Simulation summary

## zinc blende SiGe, v_Ge, an ordered alloy, charge -2, spin 1, about D2d symmetry, nucleus: Ge with 4 Si at 2.41 to 2.51 Å, 2.51 Å from the atom with the most spin, mean of 4 alike
HSE06 results
remark: a lower, rearranged state exists; the state is in doubt
net unpaired spin inside the atomic Voronoi polyhedron: 0.066 electrons
s contribution to the site's PAW-sphere spin magnetisation: 0.010 electrons
l = 1 component of the spin population in the atom's PAW sphere: 0.027 electrons
d-orbital spin population in the atom's PAW sphere: 0.002 electrons

## diamond cubic silicon [#227], v_Si-O_i associate, charge -1, spin 1/2, about C2v symmetry, nucleus: Si with 3 Si at 2.33 to 2.38 Å, with the most spin, mean of 2 alike
PBEsol on HSE06 geometries results
net unpaired spin inside the atomic Voronoi polyhedron: 0.195 electrons

## 4H-silicon carbide [#186], Cu_Si, 4H polytype, charge -2, spin 1/2, on the hexagonal site of Si, about Cs symmetry, nucleus: Cu with 4 C at 2.01 to 2.05 Å, part of the defect and with the most spin
DD-PBE0 on HSE06 geometries results
net unpaired spin inside the atomic Voronoi polyhedron: 0.402 electrons

## β-silicon nitride, O_N-P_Si associate, charge +1, spin 1/2, on the N site with 3 Si at a mean 1.73 Å, about Cs symmetry, nucleus: P with 3 N at 1.65 to 1.66 Å, part of the defect and with the most spin
HSE06 results
remark: this charge is never the stable one
net unpaired spin inside the atomic Voronoi polyhedron: 0.535 electrons
s contribution to the site's PAW-sphere spin magnetisation: 0.096 electrons
l = 1 component of the spin population in the atom's PAW sphere: 0.232 electrons
d-orbital spin population in the atom's PAW sphere: 0.030 electrons

## α-quartz silica [#154], B_Si-F_i associate, charge -1, spin 1/2, about C1 symmetry, nucleus: Si with 1 F at 1.64 Å and 4 O at 1.64 to 1.85 Å, 1.66 Å from the atom with the most spin
PBEsol on HSE06 geometries results
net unpaired spin inside the atomic Voronoi polyhedron: -0.006 electrons

## α-alumina [#167], Cu_i, charge +2, spin 1/2, about Ci symmetry, nucleus: Cu with 6 O at 1.93 to 2.06 Å and 2 Al at 2.25 Å, part of the defect and with the most spin
r2SCAN on HSE06 geometries results
net unpaired spin inside the atomic Voronoi polyhedron: 0.633 electrons

## disilicon dinitride oxide [#36], Ti_Si, charge -1, spin 1/2, about C1 symmetry, nucleus: Si with 1 O at 1.63 Å and 3 N at 1.67 to 1.74 Å, 3.01 Å from the atom with the most spin
PBEsol on HSE06 geometries results
net unpaired spin inside the atomic Voronoi polyhedron: 0.014 electrons

## monoclinic hafnium oxide [#14], Ta_i, charge -2, spin 1/2, about C1 symmetry, nucleus: Hf with 7 O at 2.11 to 2.27 Å, 3.23 Å from the atom with the most spin
PBEsol on HSE06 geometries results
remark: this charge is never the stable one
net unpaired spin inside the atomic Voronoi polyhedron: 0.080 electrons